{"compound": "Cs₂NaGdHF₅", "space_group": "I4mm, no. 107", "system": "(1 1 0)-oriented surface", "method": "r2SCAN meta-GGA", "ionization potential [eV]": 4.41}
{"compound": "CdTi₄(AsO₄)₆", "space_group": "P1̄, no. 2", "method": "r2SCAN meta-GGA", "formation energy [eV per atom]": -2.00}
{"compound": "Ir₂ZnTe", "space_group": "P4/nmm, no. 129", "method": "r2SCAN meta-GGA", "formation energy [eV per atom]": -0.12}
{"compound": "Al₂MoO₆", "space_group": "P4₂/mnm, no. 136", "system": "(2 1 1)-oriented surface", "method": "r2SCAN meta-GGA", "surface energy [J/m²]": 1.00}
{"compound": "w-BAs", "system": "H interstitial defect", "method": "r2SCAN, against HSE06's band edges", "defect's donor level, below the conduction-band bottom [eV]": 1.46, "defect's acceptor level, above the valence-band top [eV]": 0.53, "defect's deepest level, from the nearer band edge [eV]": 0.53, "formation energy of interstitial H⁺ at the valence-band top [eV]": 2.69}
{"compound": "TiTcO₄", "space_group": "P4̄2₁m, no. 113", "method": "r2SCAN meta-GGA", "formation energy [eV per atom]": -2.49}
{"compound": "GdAg7NbV7O8F32", "space_group": "P1", "method": "r2SCAN meta-GGA", "remark": "the magnetic order is undecided", "net magnetic moment [μB per atom]": 0.15}
{"compound": "Mn₂Cu₂In₃", "space_group": "Pnma, no. 62", "system": "(1 0 3)-oriented surface", "method": "r2SCAN meta-GGA", "surface energy [J/m²]": 0.94}
{"compound": "Sr₂WO₅", "space_group": "P2₁/c, no. 14", "method": "HSE06 hybrid DFT", "formation energy [eV per atom]": -2.66}
{"compound": "HfTa₃", "space_group": "Fm3̄m, no. 225", "system": "(1 1 0)-oriented surface", "method": "r2SCAN+rVV10", "work function [eV]": 4.71}
{"compound": "B₂O₃", "space_group": "P6̄, no. 174", "method": "r2SCANh", "calculated least direct gap [eV]": 7.40, "density [g/cm³]": 1.62, "energy above competing phases [meV/atom]": 38, "lab value": "B2O3 (amorphous, vitreous): density = 1.81 g/cm³"}
{"compound": "MgP2", "space_group": "Pna21", "method": "HSE06 hybrid DFT", "calculated band gap [eV]": 2.05}
{"compound": "CsBa7Hf8N16", "space_group": "Amm2", "system": "neutral N vacancy, N-rich", "method": "r2SCAN meta-GGA", "formation energy [eV]": 0.31}
{"compound": "Sr₅Ge₂Te₂", "space_group": "Cmce, no. 64", "method": "r2SCANh", "formation energy [eV per atom]": -1.33}
{"compound": "MoGeSi", "space_group": "Pnma, no. 62", "system": "(1 0 1)-oriented surface", "method": "r2SCAN meta-GGA", "surface energy [J/m²]": 1.98}
{"compound": "Sr₃PtHf₂O₉", "space_group": "P2₁/c, no. 14", "method": "r2SCAN meta-GGA", "overpotential of oxygen evolution [V]": 0.40, "free energy of the step from OH to O [eV]": 1.57, "free energy of adsorbed OH [eV]": 0.54, "distance from 1.6 eV of the free energy of the step from OH to O [eV]": 0.03}
{"compound": "AgBi₄ReO₁₀", "space_group": "P1̄, no. 2", "system": "(1̄ 1 1)-oriented surface", "method": "r2SCAN meta-GGA", "surface energy [J/m²]": 0.35}
{"compound": "Ta₂Nb₃Te₄", "space_group": "C2/m, no. 12", "system": "(1 0 3)-oriented surface", "method": "r2SCAN meta-GGA", "work function [eV]": 4.04}
{"compound": "SrNd₂Ga₂O₇", "space_group": "Cc, no. 9", "method": "r2SCAN meta-GGA", "density [g/cm³]": 6.96}
{"compound": "Na2Mg5Al18O32F2", "space_group": "C2/m", "method": "r2SCAN meta-GGA", "shear modulus [GPa]": 65, "Young's modulus [GPa]": 173}
{"compound": "Li₇Ag₅Sc₄Sn₄O₂₀", "space_group": "C2/m, no. 12", "method": "r2SCAN+rVV10", "calculated band gap [eV]": 2.39}
{"compound": "TaMo₂C₃", "space_group": "P6₃/mmc, no. 194", "method": "a learned potential, quasi-harmonic to first order, on a structure that the potential relaxed and DFT didn't", "thermal expansion along c at 300 K by a learned potential [10⁻⁶/K]": 5.1}
{"compound": "ScSiS₃", "space_group": "R3̄, no. 148", "method": "r2SCAN+rVV10", "formation energy [eV per atom]": -1.41}
{"compound": "LiNi2MnO4", "space_group": "Cmmm", "method": "r2SCAN+U", "net magnetic moment [μB per atom]": 0.00}